Calculations on the reaction SiH3CH3(g) → SiH2CH3* + H* (dissociative adsorption) at the two atoms of the upper terrace's last dimer (bare Si and bare Si) on rebonded SB steps on clean Si(001)-(2×1) (4.73 nm² simulation cell) with rev-vdW-DF2//r2SCAN+rVV10 (remark: r2SCAN+rVV10 missed its lab check on barriers; a structure isn't fully relaxed; the steps were kept buckled, though a level form with spins is lower in some methods) yield a surface reaction barrier from the adsorbed reactant, E_act of 0.27 eV and an overall reaction barrier, maximum energy rise from any state to a subsequent state of 0.27 eV. With optB88-vdW//r2SCAN+rVV10, we obtain for the reaction Cl* + aniline → NHPh* + HCl on α-cristobalite SiO2(101) with 4.9 Cl per nm² (1.63 nm² cell) (remark: r2SCAN+rVV10 missed its lab check on barriers) an E_TS − E_IS, with the adsorbed state as initial state (IS) of 1.10 eV and a transition-state level, with the zero of energy at the separated reactants of 0.56 eV.